Simulation summary

Crystal	Space group	Case	Functional	Remark	Result
Li2BaSiO4	I-42m	+2% biaxial strain in the (100) plane	DFT (r2SCAN)	-	c-axis length 7.169 Å; density ρ 4.012 g/cc; nearest-neighbor distance averaged over all atoms 1.875 Å; minimum distance from Li to its nearest neighbors 2.062 Å; distance from lithium to the furthest atom in its first coordination sphere 2.164 Å; strain along the (100) plane normal -1.784 %
SrMgAg2Ga2 intermetallic	#164	-	DFT (r2SCAN)	-	mean atomic volume 22 Å^3/atom
hexagonal Ni3N	-	-	rev-vdW-DF2	-	D(E) averaged from about 0.2 eV below to about 0.2 eV above EF 0.604 states/eV per atom
Hf2CrPt	P4/mmm	-	hybrid DFT (HSE06)	without LO-TO splitting	highest-frequency Γ mode without LO–TO splitting 231 cm-1
SnHfLi4Na4O8	#2	-	hybrid DFT (HSE06)	-	calculated smallest valence-to-conduction band gap at the same k-point 4.230 eV
BaRuGa6	P4/mmm	-	DFT (PBEsol)	-	mean atomic volume 20 Å^3/atom
Pt2VS2Se4	#156	ferromagnetic (10-10) sheets with alternating magnetization	r²SCAN+D3(BJ)	-	D(E) averaged from about 0.4 eV below to about 0.4 eV above EF 0.317 states/eV per atom; maximum atom-resolved spin moment 1.427 μ_B; energy relative to the ferromagnetically initialized configuration 45.26 meV per V atom
MoSe2 (molybdenum selenide)	#187	P = 1 GPa	GFN1-xTB (tight binding)	doubtful: it relaxed to a cell whose proportions differ from the given one's by over 8%	mean atomic volume 20 Å^3/atom